When Sr2Pt4AgGa3 in P-4m2 is calculated with DFT (r2SCAN), the volume-normalised absorption cross-section of a small spherical particle in water over 400–700 nm is 24 μm²/μm³ and the volume-normalised absorption cross-section of a small spherical particle in water over 700–1350 nm is 5.0 μm²/μm³.